DFT results

Compound  Method  Remark  E_th (thermochemical, 0 K) [eV]
gas-phase dissociative ionization e⁻ + SnH2Et2 → SnH2Et⁺ + C2H5 + 2 e⁻  CCSD(T)//ωB97X-D3(BJ)  not checked against measurements  9.81